Simulation summary

SevenNet-0 (machine-learned potential) predicts that Cr3Sn (space group Pm-3n) has a volume of 13.3 Å³/atom.